First-principles data

Crystal	Space group	System	Functional	Remark	Result
OsAlCl₆	No. 166	-	PET-OMat-S (machine-learned potential)	not the ground state	formation energy -1.07 eV per atom
Ti₂TaAl₅	No. 47	-	LDA	-	volume 15.3 Å³ per atom
TaZr₂	No. 191	-	SOGGA	without LO-TO splitting	highest zone-center phonon 188 cm⁻¹
CuAl₄Si	No. 166	keeping the PtAl₄Si lattice	HSE03	doubtful: the k-mesh, or the interpolation on it, may be too coarse	density of states within about 0.2 eV of the Fermi level 0.301 states/eV per atom
YZr₂N₃	No. 139	-	PET-MAD-S 1.6 (machine-learned potential)	-	volume 12.9 Å³ per atom
Sc₂YAlN₄	No. 156	-	LDA+SOC	-	elastic Debye temperature 518.7 K
La2AlGe	Amm2	-	MS0	-	density of states within about 0.2 eV of the Fermi level 0.873 states/eV per atom; mean Fermi velocity 2.615 10⁵ m/s
Zr₃C₂S	No. 194	-	MACE-MPA-0 (machine-learned potential)	-	formation energy -1.22 eV per atom
Si₂S₃O	No. 5	+3% equibiaxial strain in (010)	HSE06	-	theoretical smallest direct gap 4.464 eV; energy relative to the unstrained cell 9.873 meV/atom; mean in-plane stress, positive in tension 2.425 GPa
LiC₂N₂Br	No. 12	-	PBEsol	-	volume 16.1 Å³ per atom
Y4RuNi3	P4/mmm	-	WC	-	theoretical band gap 0.00 eV
NaBeAs	No. 187	-	PBEsol	doubtful	static dielectric constant 11.6